Hg5Cd31Te28Se8 (P-4m2) | HSE06 hybrid DFT | theoretical smallest valence-to-conduction band separation at the same k-point 1.05 eV
Pt3Sn4Se4 (P1) | r2SCAN meta-GGA | theoretical smallest valence-to-conduction band separation at the same k-point 0.70 eV
K2Cu2HfTe4 (C222) | HSE06 hybrid DFT | theoretical smallest valence-to-conduction band separation at the same k-point 2.18 eV
LiGa4As3Se2 (I-4m2) | r2SCAN+rVV10 | theoretical smallest valence-to-conduction band separation at the same k-point 1.17 eV
RuOsSi3 (Pbcn) | HSE06 hybrid DFT | theoretical smallest valence-to-conduction band separation at the same k-point 1.33 eV | bandgap calculated with spin–orbit coupling (SOC) 1.29 eV
Cs2Sr3Ti4O11F2 (I4/mmm) | HSE06 hybrid DFT | theoretical smallest valence-to-conduction band separation at the same k-point 3.62 eV
Cd2ZnTe2Se (Cmc21) | HSE06 hybrid DFT | theoretical smallest valence-to-conduction band separation at the same k-point 1.75 eV | bandgap calculated with spin–orbit coupling (SOC) 1.52 eV
Cd2BeO3 (Cmcm) | HSE06 hybrid DFT | theoretical smallest valence-to-conduction band separation at the same k-point 1.86 eV
KCa2Ta3O10 (P21) | HSE06 hybrid DFT | theoretical smallest valence-to-conduction band separation at the same k-point 4.19 eV
Hg4BeSe5 (I-4) | HSE06 hybrid DFT | theoretical smallest valence-to-conduction band separation at the same k-point 0.62 eV
CsCdScSe3 (Cmcm) | r2SCAN meta-GGA | theoretical smallest valence-to-conduction band separation at the same k-point 2.07 eV
InGa3S6 (Pc) | HSE06 hybrid DFT | theoretical smallest valence-to-conduction band separation at the same k-point 2.66 eV | bandgap calculated with spin–orbit coupling (SOC) 2.66 eV